With HSE06//r²SCAN+rVV10, we obtain for the removal of one surface atom as SiF2(g) on Si(100) 2×1 with both atoms of every dimer bearing one Cl, and F in place of 6.8 Cl per nm² (cell area 1.18 nm²) (remark: not checked against measurements; an upper bound) an energy required for removal at the least strongly held site found, any ligands being taken from the surface of 4.66 eV.